DFT results

Co2 Ge1 Si1 Y2 in Imma by LDA (remark: doubtful: it includes the strain energy of another functional's geometry) => energy of mixing from YCoSi and YCoGe in the P4/nmm structure 3.074 meV/atom